CsKRbSb (#216) | PET-OMat-S+D3(BJ) (machine-learned potential) | bulk modulus B0 14 GPa